Within PBEsol, the (100) surface plane of Ti₄Mo₃ (C2/m) (9.5 Å film) is found to have a work function of 3.69 eV.